First-principles data

A vacancy on the Sn sublattice (V_Sn) in tetragonal rutile SnO2 (charge -1, spin 1/2, about C1 symmetry, nucleus: Sn with 6 O at 2.00 to 2.26 Å, 3.07 Å from the atom with the most spin) was studied in r²SCAN on HSE06 geometries (remark: the state is in doubt; the isotropic part lacks core polarization), where its isotropic ¹¹⁹Sn hyperfine coupling a equals 71.0 MHz and its axial ¹¹⁹Sn hyperfine coupling b (A∥ = a + 2b) equals -1.83 MHz.